With r2SCAN, we obtain for a (11-1) slab of Ga7ScGd24O48 (Cm) (remark: may be polar) a surface energy of 1.32 J/m2.
With RPBE, we obtain for a (112) slab of Al2Zn2Ce (I4/mmm) an adsorption energy of O by RPBE of -1.62 eV, an adsorption energy of CO by RPBE of -0.67 eV and an adsorption energy of O less that of CO by RPBE of -0.95 eV.
With r2SCAN, we obtain for Sc2Ni2Sn (P4/mbm) a shear modulus of 43 GPa and a Young's modulus of 115 GPa.
With PBEsol, we obtain for ZnAg3Ca4 (Pmm2) (compare: elements) a volume in PBEsol of 25.68 Å³ per atom and a formation energy in PBEsol of -0.289 eV per atom.
Calculations on Ba3P6O6N8 (P-3) with r²SCAN+rVV10 yield a shear modulus of 61 GPa and a Young's modulus of 153 GPa.
Calculations on Ga2GeO5 (Pnnm) with r2SCAN yield an electronic permittivity by r2SCAN of 3.27.
With PBEsol, we obtain for YRuSi2 (P21/m) a magnetic moment of 0.00 μB/atom.
Calculations on La17TmSc6O36 (P1) with HSE06 yield a volume of 16.2 Å³/atom.